Calculated properties

At the r2SCAN+rVV10 level, a surface Ru atom (bonded to H and 9 Ru, and to Al of the adsorbate; 1.2 Å below the adsorbate-free surface's top heavy atom) beside intact adsorbed AlHMe2 on Ru(0001), with a quarter layer of O in hcp hollows (2×2) (coverage 0.99 per nm²) (remark: partly dissociated, with a bond stretched by over 18%; at best metastable, as a reacted form is lower) shows an interatomic distance between bonded Ru and H atoms of 1.67 Å, a minimum Ru–Ru bond length of 2.59 Å, a longest Ru–Ru bond of 2.73 Å and a Ru(surface)-Al(adsorbate) bond distance of 2.96 Å.
At the r2SCAN+rVV10 level, a surface Ru atom (bonded to H, 6 Al and 4 Ru; level with the adsorbate-free surface's top heavy atom; one of 2 alike) beside reacted HF (split into F (on Al and Ru) and H (on Ru)) on clean RuAl(110) (coverage = 1.00/nm2) (remark: other products may be lower) shows an interatomic distance between bonded Ru and H atoms of 1.81 Å, a d_min(Ru–Al) of 2.54 Å, a largest bonded Ru–Al distance of 2.62 Å, a minimum Ru–Ru bond length of 2.89 Å and a longest Ru–Ru bond of 3.08 Å.